DFT results

We ran r2SCAN on the Σ3 (77-5)/(-1 -1 11)[1-10] asymmetric tilt grain boundary in fcc Ir and found that its d<sub>min</sub>(Ir-Ir) is 2.57 Å.